Crystal  Space group  Functional  Nearest neighbours (Ti–P) [Å]  Nearest neighbours (Hf–P) [Å]
Hf₂Ti₃P₂  C2/m  r²SCAN  2.49  2.68